Calculated properties

1. Mg in place of Ti at the head-to-tail 90° domain wall on (101) in tetragonal PbTiO3, charge -2, defect at (0.5, 0.5, 0.5) of the non-polar parent's cell, one defect per 89 Å² of wall: r²SCAN+rVV10 distance from Mg to its nearest bonded neighbor at the lowest-energy domain-wall site 2.02 Å, AIM charge of Mg (Bader partitioning) at its optimal site at the domain wall 1.76 e, shortest bond distance around Mg in the more stable domain 2.00 Å, Mg Bader charge in the more stable domain 1.76 e